| Compound | Case | Functional | Remark | E_vac at the face with positive polarisation charge referenced to E_vac at the face with negative polarisation charge [eV] |
|---|---|---|---|---|
| a free-standing (011) film of 8 cation layers cut from polar orthorhombic (Pca21) Hf0.5Zr0.5O2 | polar axis c, Hf and Zr in alternate planes, with 3 × (O replaced by NH) on each face per 37 Å² cell | LDA on r2SCAN+rVV10 geometries | not checked against measurements; it may have no barrier to the lower form; sensitive to the arrangement of H; only metastable | -0.69 |
| a free-standing (101) film of 8 cation layers cut from polar orthorhombic (Pca21) HfO2 | polar axis c, bare | HSE06 on r2SCAN+rVV10 geometries | not checked against measurements; it may have no barrier to the lower form; only metastable | -2.77 |
| a free-standing (111) film of 10 cation layers cut from polar orthorhombic (Pca21) ZrO2 | polar axis c, with 4 H2O taken up on each face and 1 × (H⁺ taken off on the positive face and H⁺ added on the negative face) per 46 Å² cell | LDA on r2SCAN+rVV10 geometries | not checked against measurements; some molecules are loosely bound and turn easily; sensitive to the arrangement of H | 0.99 |